amorphous Mg<sub>0.48</sub>Al<sub>0.35</sub>Ta<sub>0.17</sub>O<sub>1.43</sub>
functional: hybrid DFT (HSE06)
remark: a learned potential made the glass
calculated electronic band gap taking tail states into account: 5.07 eV

amorphous Mg<sub>0.41</sub>Al<sub>0.35</sub>Ta<sub>0.24</sub>O<sub>1.54</sub>
functional: hybrid DFT (HSE06)
remark: a learned potential made the glass
calculated electronic band gap taking tail states into account: 4.91 eV

amorphous silicon magnesium oxynitride (Si<sub>0.93</sub>Mg<sub>0.07</sub>O<sub>1.501</sub>N<sub>0.286</sub>)
functional: hybrid DFT (HSE06)
remark: a learned potential made the glass
calculated electronic band gap taking tail states into account: 4.91 eV

amorphous Al<sub>0.405</sub>Si<sub>0.275</sub>Y<sub>0.26</sub>Ti<sub>0.06</sub>O<sub>1.67</sub>
functional: DFT (r2SCAN)
remark: a learned potential made the glass
calculated electronic band gap taking tail states into account: 3.48 eV

amorphous Ta<sub>0.45</sub>Al<sub>0.35</sub>Y<sub>0.2</sub>O<sub>1.95</sub>
functional: hybrid DFT (HSE06)
remark: a learned potential made the glass
calculated electronic band gap taking tail states into account: 4.97 eV

amorphous Al<sub>0.405</sub>Y<sub>0.26</sub>Si<sub>0.185</sub>Sc<sub>0.15</sub>O<sub>1.59</sub>
functional: DFT (r2SCAN)
remark: a learned potential made the glass
calculated electronic band gap taking tail states into account: 4.36 eV

amorphous Y36Si35Al29 oxynitride with 20% N
functional: hybrid DFT (HSE06)
remark: a learned potential made the glass
calculated electronic band gap taking tail states into account: 4.23 eV

amorphous lanthanum silicon tantalum oxynitride (La<sub>0.5</sub>Si<sub>0.37</sub>Ta<sub>0.13</sub>O<sub>1.32</sub>N<sub>0.33</sub>)
functional: hybrid DFT (HSE06)
remark: a learned potential made the glass
calculated electronic band gap taking tail states into account: 4.18 eV

amorphous Si<sub>0.545</sub>Al<sub>0.405</sub>Ti<sub>0.05</sub>O<sub>1.8</sub>
functional: hybrid DFT (HSE06)
remark: a learned potential made the glass
calculated electronic band gap taking tail states into account: 4.33 eV